At the HSEsol level, AgAu$_2$InO$_6$Sc$_2$ (C2/m) shows a calculated energy band gap of 2.2 eV.